crystal; system; functional; nearest-neighbour Ta–As distance, charge state +1 [Å]; Ta dopant offset from the lattice site at q = +1 [Å]; nearest-neighbour Ta–As distance, charge state 0 [Å]; Ta dopant offset from the lattice site at q = 0 [Å]
luzonite-type Ga0.75Al0.25As; Ta-on-Ga substitution (TaGa), atomically ordered alloy; DD-RSH-CAM; 2.50; 0.02; 2.52; 0.01